Computed values

Task: estimate the SevenNet-l3i5 (machine-learned potential) result for BaCu2Si [Pmmn, #59].
Answer: frequency of the lowest Γ-point optical mode (negative values denote imaginary frequencies) 42.27 cm^-1